Computed values

Task: estimate the HSE result for Ag2Ga2S3O in C2.
Answer: mass density 4.952 g/cc, mean distance to the closest neighbouring atom 2.181 Å, lattice parameter a 11.05 Å, b 5.793 Å, unit-cell parameter c 5.514 Å and conventional unit-cell parameter β 117.4 deg

Q: What does v2-sregTM give for Cs2HgI4 in P2_1?
A: The theoretical largest spacing between adjacent energy levels near the Fermi level is 2.269 eV and the theoretical energy gap between occupied and unoccupied states is 2.269 eV.